DFT results

Q: What does HSE06 hybrid DFT give for Ge_In with added H near the a-HfO2/a-In2O3 interface (at a depth of 3.1 Å in amorphous In2O3 from interface 1) (remark: one site in one model; the glass itself may hold the carrier; this method missed its lab check)?
A: The defect level (+4/+2) above E_V of a-In2O3 is 1.44 eV.